First-principles data

BEEF-vdW run on Al1 Nb5 in Cmmm, no. 65 finished: DOS within ~0.2 eV of E_F = 0.918 states/eV per atom
GGA-PBEsol run on Al2 Co1 Ga2 Ru1 Sc3 in Pm, no. 6 finished: volume = 16.2 Å3/atom
rev-vdW-DF2 run on Al1 Ir1 V6 in Pm-3, no. 200, neutral interstitial H (H_i), 32-atom cell, from the pure elements (remark: doubtful: it includes the strain energy of another functional's geometry) finished: ΔE_f = -0.08 eV
r2SCAN+rVV10 run on In2 Ir1(101) slab in I4/mcm, no. 140, 10.7 Å film finished: E_surf = 1.12 J/m^2
GGA-PBEsol run on pseudobrookite-type MgTi2O5, vanadium-for-Ti substitution, 1 in 12 finished: theoretical E_gap (HOMO-LUMO) = 0.476 eV
WC run on Pb2CdTe3 in Immm, (001) surface, 19.9 Å film finished: VBM depth below vacuum = 4.47 eV
HSE run on Ba4PdRh7Cd4 in Cm finished: theoretical energy gap = 0.00 eV
GGA-PBEsol run on Ba2 O1(100) slab in P4/nmm, no. 129, 12.6 Å film finished: E_surf = 0.29 J/m^2
BEEF-vdW run on Ba1 Cu1 Sn1 in P-6m2, no. 187, neutral Sn self-interstitial (Sn_i), 24-atom cell finished: DOS within ~0.4 eV of E_F = 0.586 states/eV per atom
HSE run on SrAg2Te2 in P-3m1 finished: volume = 29.6 Å3/atom
r²SCAN run on Au2 In3 Pt1 Sc3 in P31m, no. 157 finished: a-axis length = 7.628 Å, cell length c = 3.573 Å
GGA-PBEsol run on La4 Mg3 in Cmmm, no. 65, neutral Mg vacancy defect (Vac_Mg) (site 1 of 2), 28-atom cell, Mg-rich finished: ΔE_f = 0.99 eV
optPBE-vdW run on Ti4Mo3 in Cm (remark: doubtful: it includes the strain energy of another functional's geometry) finished: formation enthalpy = -0.09 eV per atom
GGA-PBEsol run on Mg1 S4 Zn3 in Cm, no. 8, Ga-for-Zn substitution (Ga_Zn) (site 1 of 3), 1 in 12 finished: ΔE_sub = 1.48 eV
r²SCAN run on Hf4 Ti1 Zn5(101) slab in P4/mmm, no. 123, 6.3 Å film finished: vacuum work function = 4.19 eV
HSE03 run on Mg8 S1 Se5 Sn2 Te4 in Pm, no. 6 finished: median optical transition energy E_med = 4.291 eV